the gas-phase dissociative ionization e⁻ + Co(SiCl3)(CO)2 → Co(SiCl3)(CO)⁺ (rearranged) + CO + 2 e⁻ by B2GP-PLYP-D3(BJ)//ωB97X-D3(BJ) (remark: not checked against measurements; a ground state's spin is unsure; spin-contaminated) => minimum energy thermochemically required for the reaction at 0 K 8.63 eV
silicon, H_i–C_Si pair, charge 0, spin 1/2, about C3v symmetry, nucleus: H with 1 C at 1.12 Å, part of the defect, 2.14 Å from the atom with the most spin by hybrid DFT (HSE06) => weakest principal component of the ¹H hyperfine interaction 7.51 MHz, ¹H principal hyperfine coupling constant (intermediate in magnitude) -45.1 MHz, ¹H HFC A_zz (principal value of largest magnitude) -45.1 MHz
first intermediate in the cleavage of the Si–O bond of the SiO2 cluster model Si(OH)2F-OSi(OH)3 by HF in aqueous solution, 3 further explicit waters, etchant at 1 mol/L, associative path; at this point: adduct by ωB97M-V/SMD//B3LYP-D4 => Wiberg index of the scissile Si–O bond to the leaving group 0.65, charge of the central Si in Knizia's intrinsic atomic orbital scheme 1.95 e, q_IAO(leaving O) -1.02 e
clean surface of InGaZnO4 in the amorphous phase, Si atom (in Cl2HSi; bonded to H and 2 Cl, and to O of the surface) of reacted SiHCl3 (split into Cl2HSi (on O and Zn) and Cl (on Ga)), coverage 0.86 per nm² by r2SCAN ΔSCF on r2SCAN+rVV10 geometries (remark: its lab check passed, but had no case like this; one small patch, and a learned potential made the glass; other products may be lower) => binding energy E_b of the silicon 2p3/2 level with respect to the vacuum level of the surface without adsorbates (calibrated to one measured line) 108.65 eV
elementary step cyclo[C(CH2CH3)CH(O)CHCHCHCH]* → cyclo[C(CH2CH2)CH(O)CHCHCHCH]* + H* on the Ru(10-11) surface by RPBE//rev-vdW-DF2 (remark: not checked against measurements) => surface reaction energy ΔE, each adsorbate in its own cell 0.04 eV
α-alumina (No. 167), O_i–C_Al pair, charge -1, atom: C with 3 O at 1.17 to 1.41 Å, part of the defect by r2SCAN ΔSCF (remark: such values missed their lab check; less sure, as charge may have moved towards the hole) => C 1s XPS chemical shift vs. C on the Al site (q = +1) -2.98 eV, core-hole screening contribution to the C 1s binding-energy shift with respect to substitutional C_Al with charge +1 0.01 eV
hydroxylated m-HfO2(-111) slab with 2.3 singly coordinated and 2.3 bridge-bonded OH groups per nm² of surface, O atom (bonded to C, and to Hf of the surface; O-C 1.28 Å, O-surface Hf 2.22 Å) of intact adsorbed Mo(CO)6, coverage 0.76 per nm² by HSE06 ΔSCF on r2SCAN+rVV10 geometries (remark: not checked against measurements; a bond of the surface opens) => core-level O 1s binding-energy shift (relative to O bonded to C in gaseous hexacarbonylmolybdenum) -3.31 eV
EI fragmentation Nb(SiH3)Cl4 + e⁻ → [SiH3]⁺ + NbCl4 + 2e⁻ (gas phase) by PBE0-D3(BJ)//ωB97X-D3(BJ) (remark: not checked against measurements) => minimum energy thermochemically required for the reaction at 0 K 9.61 eV
isolated neutral Mo–Rh diatomic system, lowest electronic state found, spin-unrestricted by scalar-relativistic r2SCAN => ⟨S^2⟩ at 1.3 Å separation 3.76, ⟨S^2⟩ at 1.4 Å separation 3.76, ⟨S^2⟩ at 1.5 Å separation 3.76, ⟨S^2⟩ at 1.6 Å separation 3.77, ⟨S^2⟩ at 1.8 Å separation 3.77, ⟨S^2⟩ at 2 Å separation 4.07
isolated neutral Co–Zn diatomic system, lowest electronic state found, head-on collision, by centre-of-mass energy by scalar-relativistic CCSD(T) (remark: not checked against measurements) => distance of closest approach at 1 eV 1.985 Å, distance of closest approach at 3 eV 1.761 Å, distance of closest approach at 10 eV 1.495 Å, distance of closest approach at 100 eV 0.978 Å, distance of closest approach at 300 eV 0.755 Å
amorphous indium gallium zinc oxide with an atomic ratio of In:Ga:Zn = 1:2:1, nearest metal to an H on metal at an O vacancy holding one H (charge -1; with two electrons trapped on metals) by r2SCAN ΔSCF (remark: not checked against measurements; a learned potential made the glass; some sites may ionize in a larger cell; some sites aren't minima in HSE06; some sites include a lasting rearrangement of the glass; most sites are probably less stable than at charge +1) => intersite spread in the chemical shift of the Ga 2p photoelectron binding energy (1σ, restricted to the 8 sites where that atom is Ga) 0.17 eV
clean NiAl(110) surface, surface Ni atom (bonded to 6 Al and 4 Ni, and to Ta of the adsorbate; 0.1 Å below the adsorbate-free surface's top heavy atom) beside intact adsorbed TaCl5, coverage 1.08 per nm² by RPBE ΔSCF on r2SCAN+rVV10 geometries (remark: its lab check passed, but had no case like this) => Ni 2p3/2 core-electron binding energy (CEBE) from E_F on a scale anchored to one measured line 853.35 eV, Ni 2p3/2 BE shift from the substrate signal 0.48 eV
gaseous SnF, name: tin monofluoride by ωB97M-V//ωB97X-D3(BJ) => energy of the relaxed cation relative to the cation at the neutral geometry -0.06 eV, negative-ion energy change on relaxing from the neutral's geometry -0.07 eV
an extra Ir atom in amorphous TiSi, relaxed from the largest voids, mean over sites by DFT (r2SCAN) (remark: a learned potential made the glass) => QTAIM charge of Ir at the saddle point of the hop with the smallest migration barrier -2.01 e, V_B(Ir) at the TS of the lowest-E_a hop 23.2 Å^3, magnetic moment of Ir at the saddle point of the lowest-barrier hop 0.0 Bohr magnetons, closest-atom distance from Ir at the transition state of the lowest-barrier diffusion hop 2.36 Å
zinc oxide, Mg_Zn–F_O pair, charge +1, atom: Mg with 3 O at 1.93 to 1.94 Å and 1 F at 1.97 Å, part of the defect by DFT (r2SCAN) => ground-state q_Bader(Mg) 1.67 e
Ga-Zn-O in the amorphous phase (Ga:Zn at. ratio 1:1), Ga atom (neighbours O at 1.92, 1.96, 2.02, 2.08, 2.10 and 2.21 Å; nearest metal Zn at 2.96 Å; 4.66 Å from the defect) at an O vacancy (charge +1; the missing O was bonded to 1 Ga and 2 Zn; nearest metals Zn at 1.7 Å, Ga at 1.9 Å, Zn at 2.1 Å, Ga at 3.1 Å and Ga at 3.4 Å) by LAK on r2SCAN geometries (remark: a learned potential made the glass; this form is never the stable one in HSE06) => l = 0 component of the spin population in the atom's PAW augmentation sphere 0.001 electrons, p-projected spin density integrated over the atomic PAW sphere 0.001 electrons, net spin of d character in the atom's projector augmented-wave sphere 0.000 electrons
Si substituting for Ni at the coincidence interface of Pnma NiSi(010) with Ta-terminated WC-type TaN(0001), substituting on the most compressed Ni site, one antisite atom per 1.42 nm², matched at 5:19 surface cells, rotated by 7.4°, TaN strained by 3.5% and -3% by DFT (r2SCAN) (remark: not checked against measurements; an idealized interface, with no sites tried inside the TaN) => ΔE_seg from a substitutional site in bulk NiSi (negative = attractive) -1.42 eV
substrate-free Hf0.5Zr0.5O2 film 6 cation layers thick, cut parallel to the (001) plane of the non-polar Pbcn crystal, indexed on a 5.0 × 5.7 × 5.2 Å cell, Hf and Zr in alternate planes, with 2 H2O taken up on each face per 28 Å² cell by one-shot HSE06 on r2SCAN+rVV10 orbitals and geometries (remark: not checked against measurements; sensitive to the arrangement of H; the k-mesh can miss a band edge) => ionization energy averaged over both surfaces 7.75 eV, electron affinity averaged over both surfaces 1.54 eV, calculated bandgap (counting any surface states) 6.21 eV
wurtzite CoO(0001) with 5.7 bridging OH per nm² (a model of native cobalt oxide), reaction MoF6 → MoF5* + F*, 1.40 nm² cell, gas at 10 Pa by transition-state theory on r2SCAN+rVV10 (remark: this method missed its lab check on sticking probabilities; a higher saddle may lie on the way; a lower path may exist; includes a rearrangement of the surface; other bonds change too; the saddle may be that of another motion) => Arrhenius activation energy for reaction from the adsorbed state (250 °C) 0.45 eV, log10(ν / s⁻¹) of the reaction out of the adsorbed state at 250 °C 13.1, log10 k_fwd (k_fwd in s⁻¹, adsorbed reactant) at 250 °C 8.7
In2O3 in the amorphous state, In atom (bonded to 6 O at 2.11 to 2.33 Å), defect-free, quenched sample 2 by LAK on r2SCAN geometries (remark: such values missed their lab check, which had only other elements; a learned potential made the glass) => ¹¹⁵In NMR quadrupolar coupling parameter C_Q -154 MHz
amorphous Ga-Zn oxide (Ga:Zn = 2:1), O atom (neighbours Ga at 1.79 Å (which has 4 O), Ga at 1.85 Å (3 O), Zn at 1.95 Å (4 O); 2.83 Å from the defect) at an O vacancy holding one H (charge 0; as H on metal; the missing O was bonded to 2 Ga and 1 Zn; nearest metals Ga at 1.8 Å, Ga at 2.1 Å, Zn at 2.4 Å, Ga at 3.6 Å and Ga at 3.6 Å) by DFT (r2SCAN) (remark: a learned potential made the glass; it may ionize in a larger cell; this form is never the stable one in HSE06) => l = 0 component of the spin population in the atom's PAW augmentation sphere 0.007 electrons, p-projected spin density integrated over the atomic PAW sphere 0.037 electrons
Yb-doped layered hexagonal AlN (33.3% of cation sites, layers held flat), stress-free, one quasi-random Al32Yb16N48 cell by DFT (PBEsol) (remark: not checked against measurements) => a-axis lattice parameter 3.500 Å, c 4.461 Å
gaseous VF4, name: vanadium tetrafluoride by ωB97M-V//ωB97X-D3(BJ) (remark: not checked against measurements; a structure keeps a stray imaginary mode) => ionization energy (adiabatic) 10.72 eV, EA (vertical) 2.29 eV, electron affinity (adiabatic) 3.21 eV
bare W(110), reaction Ru(tmm)(CO)3 → Ru(tmm)(CO)2* + CO* (Ru(tmm)(CO)3 = tricarbonyl(trimethylenemethane)ruthenium) at a full inhibitor layer of butylphosphonic acid (bound by BuPO3H2 → PC4H10O3* + ½ H2; 5.4 per nm²), 1.48 nm² cell, gas at 10 Pa by transition-state theory on r2SCAN+rVV10 (remark: not checked against measurements; from a constrained structure, not a true saddle; the final products' energy is unknown; the inhibitors move aside, over an unknown barrier; with estimated vibrations) => log10(r_net / s⁻¹) per site at 150 °C, competing reactions neglected -94.4, log10(r_net / s⁻¹) per site at 250 °C, competing reactions neglected -77.0, log10(r_net / s⁻¹) per site at 350 °C, competing reactions neglected -65.1